With r²SCAN+rVV10, we obtain for a surface Si atom (bonded to 3 Si, and to Cl of the adsorbate; 0.3 Å below the adsorbate-free surface's top heavy atom; one of 2 alike) beside reacted WOCl4 (split into Cl2OW (on Si) and 2 × Cl (on Si)) on bare Si(100), with buckled dimers (p(2×2)) (coverage 0.85 per nm²) (remark: other products may be lower) a minimum Si–Si bond length of 2.35 Å, a Si-Si bond length (max) of 2.42 Å and a surface–adsorbate Si–Cl bond length of 2.07 Å.